Cs2AgCl5 (I4mm) / r2SCAN+rVV10 / electron effective mass for density of states calculations 9.0 mₑ / conduction band effective density of states Nc at 300 K 6.8e+20 cm^-3 / energy distance from the lowest conduction band to the next 4.14 eV / hole effective mass 2.3 mₑ / hole density-of-states effective mass 2.8 mₑ / VB effective density of states at 300 K 1.2e+20 cm^-3
(N2H6)(BF4)2 (P-1) / r2SCAN+rVV10 / electron effective mass for density of states calculations 2.3 mₑ / conduction band effective density of states Nc at 300 K 8.7e+19 cm^-3 / energy distance from the lowest conduction band to the next 0.82 eV / hole effective mass 15 mₑ / hole density-of-states effective mass 20 mₑ / VB effective density of states at 300 K 2.2e+21 cm^-3
monoclinic ordered NaW₀.₅Mo₀.₅O₃ (P2₁/c, no. 14) / r2SCAN+U / electron effective mass for density of states calculations 1.2 mₑ / conduction band effective density of states Nc at 300 K 3.4e+19 cm^-3 / E(next same-spin CB) − E(lowest CB) 0.33 eV / hole effective mass 2.5 mₑ / hole density-of-states effective mass 3.1 mₑ / VB effective density of states at 300 K 1.4e+20 cm^-3
rhombohedral ThMgIr₂H₆ (thorium magnesium iridium hydride) (R-3m, no. 166) / r2SCAN / electron effective mass for density of states calculations 4.2 mₑ / conduction band effective density of states Nc at 300 K 2.2e+20 cm^-3 / energy distance from the lowest conduction band to the next 0.75 eV / hole effective mass 0.40 mₑ / hole density-of-states effective mass 0.74 mₑ / VB effective density of states at 300 K 1.6e+19 cm^-3